Computed values

- C$_{12}$H$_{11}$Br$_2$HgN$_9$O [P$\bar{1}$]: r2SCAN+rVV10 nearest-neighbour O–H distance 0.97 Å, nearest-neighbour C–H distance 1.08 Å, nearest-neighbour C–N distance 1.32 Å, smallest nitrogen–nitrogen separation d$_{min}$ 1.36 Å, nearest-neighbour H–Br distance 2.48 Å, nearest-neighbour Hg–Br distance 2.49 Å